First-principles data

Within r2SCAN+D3(BJ), TeSe (space group #5) is found to have a density of 5.635 g/cm³, a mean distance to the nearest neighbour of 2.606 Å, a lattice constant a of 13.33 Å, a lattice constant b of 4.398 Å, a lattice constant c of 7.566 Å and a β of the conventional cell of 124.6 °.

C-site F in HfZrC$_2$ (space group #166) (1/14 substitution) was studied in DFT (LDA) (remark: doubtful: it includes the strain energy of another functional's geometry), where its substitution energy equals -3.55 eV.

Within revPBE, B$_6$N$_3$AsP$_2$ (space group #157) is found to have a hole mass (harmonic mean over directions) of 0.350 m_e and an energy of mixing from B2NP and B2NAs in the P3m1 structure of 0.171 meV/atom.

Li$_2$PdPt$_2$SN$_8$ (space group #12) was studied in PET-MAD-S 1.6 (machine-learned potential), where its bulk modulus equals 135 GPa.